DFT results

rhombohedral C5Mo2Sc2Zr (space group R3m) was studied in r²SCAN, where its incompressibility equals 245 GPa.
Within r2SCAN, for the best-conducting or the mean polarisation, PdGa3 (space group P42/mnm) is found to have an energy ħω_pl of the lowest plasma resonance (highest-conductivity or mean polarisation) of 13.58 eV.
monoclinic Cs2HgSiTe4 (space group C2/c) was studied in HSE06, where its computed min. direct gap equals 1.65 eV.
trigonal AsLiO4Sr (space group P31c) was studied in r²SCAN, where its calculated density equals 4.08 g cm⁻³, its energy above the lowest-energy combination of other phases equals 16 meV per atom and its atomisation energy per atom equals 4.85 eV atom⁻¹.
Within r²SCAN, trigonal CsO3SbSr (space group P3) is found to have a net spin moment of 0.0 Bohr magnetons per atom.
trigonal AlO6PSn (space group P312) was studied in r²SCAN, where its calculated density equals 5.47 g cm⁻³, its energy above the lowest-energy combination of other phases equals 194 meV per atom and its atomisation energy per atom equals 5.37 eV atom⁻¹.
monoclinic C3ScW2 (space group C2/m) was studied in r²SCAN, where its calculated density equals 11.55 g cm⁻³, its energy above the lowest-energy combination of other phases equals 97 meV per atom, its atomisation energy per atom equals 7.41 eV atom⁻¹ and its density of states at the Fermi level equals 0.26 per eV per atom.
rhombohedral Ca4PbTe5 (space group R-3m) was studied in r2SCAN+rVV10, where its formation energy from the elements equals -1.6 eV atom⁻¹.
2H-WS2 (space group P63/mmc) was studied in HSE06, where its computed min. direct gap equals 2.24 eV and its computed band gap including spin-orbit coupling equals 1.52 eV. Measurements on it find a smallest direct gap of 1.98 eV (300 K, A exciton transition energy, exciton binding not added) and a band gap of 1.3 eV (2H, indirect).
orthorhombic Cl2F2K2Sn (space group Pnma) was studied in r2SCAN+rVV10, where its net spin moment equals 0.0 Bohr magnetons per atom.
The (110) surface of Cs4GaAlBi4 (space group P21/m) was studied in r²SCAN, where its surface energy γ equals 0.2 J m⁻².
tetragonal ordered BeSe0.5S0.5 (space group P-4m2) was studied in r2SCAN+rVV10, where its rigidity modulus equals 63 GPa and its Young's modulus equals 154 GPa.
Within r2SCAN+U, with HSE06's ε∞, monoclinic CaFe2KNa2O12P3 (space group C2/c) is found to have a highest zone-centre vibrational frequency including the LO shift of 1173 cm-1 and a Pekar factor 1/ε_∞ − 1/ε_0 of 0.267.
Within optB86b-vdW, rhombohedral AgBiO2 (space group R-3m) is found to have a net spin moment of 0.0 Bohr magnetons per atom.
Within r2SCAN, from the optical spectrum, Pd3CuZn5 (space group P-31m) is found to have a conduction-electron plasma energy of 8.10 eV.
Within r²SCAN, rhombohedral Cd3Cu9S13Sb3Sn (space group R3) (temperature: 300) is found to have a maximum directional lattice thermal conductivity at room temperature from the Boltzmann transport equation with r2SCAN of 0.71 W/(m K), an isotopically pure average lattice thermal conductivity at room temperature (r2SCAN, BTE) of 0.65 W/(m K), a τ_4ph⁻¹/τ_tot⁻¹ for heat-carrying modes (r2SCAN-BTE, T = 300 K) of 18.0 %, a Λ_50 at room temperature (phonon BTE, r2SCAN) of 30.8 nm, a r2SCAN-BTE κ_l ∥ a at room temperature of 0.62 W/(m K) and a component of the lattice thermal conductivity tensor along b at room temperature (DFT-r2SCAN, BTE) of 0.62 W/(m K).
Mo5NiSi2 (space group P-4m2) was studied in r²SCAN, where its formation energy from the elements equals -0.2 eV atom⁻¹.
Within self-consistent phonons (a learned potential corrected by r2SCAN, on DFT's structure as the potential relaxed it when warm), cubic O3PbRa (space group Pm-3m) (temperature: 300) is found to have a static ω_min in the supercell (SCPH, r2SCAN-corrected ML potential, T = 300 K) of 42 cm-1, a lowest static phonon frequency among unit-cell-doubling modes at room temperature from SCPH using an r²SCAN-corrected interatomic potential of 42 cm-1, a lowest static optical phonon frequency at Γ (SCPH, r²SCAN-corrected potential, 300 K) of 91 cm-1, an anharmonicity measure σ including zero-point motion at room temperature from SCPH with an r2SCAN-corrected potential of 0.27, an equilibrium volume at room temperature (SCPH, r2SCAN-corrected MLIP) of 16.57 Å3/atom and a SCPH phonon free energy at room temperature using a machine-learned potential corrected to r2SCAN of -13.4 meV per atom.
Within r²SCAN, monoclinic As9Si13 (space group P2/m) is found to have an average volume per atom of 26 Å3/atom.
Within r2SCAN+rVV10, MgIn2SnAs4 (space group I-42m) is found to have a maximum directional lattice thermal conductivity at room temperature from the Boltzmann transport equation with r2SCAN of 12.66 W/(m K).
tetragonal Ag4O5W (space group I-4) (temperature: 600, bands: hse06, carriers: holes, doping: 19) was studied in strained cells' stresses (r2SCAN+U), where its AMSET input longitudinal modulus equals 44 GPa.
Within r2SCAN+rVV10, tetragonal BiSbTe2Y2 (space group P4/nmm) is found to have a formation energy from the elements of -1.3 eV atom⁻¹.
lithium-intercalated graphite (C6Li) was studied in r²SCAN, where its average volume per atom equals 8 Å3/atom.
rhombohedral PF3 (trifluorophosphine) (space group R-3) (element: P) was studied in BSE on r2SCAN, where its energy of the first P K-edge peak below the conduction band minimum (BSE) equals 6.8 eV and its phosphorus K-edge XANES linear dichroic signal equals 0.86 Mb.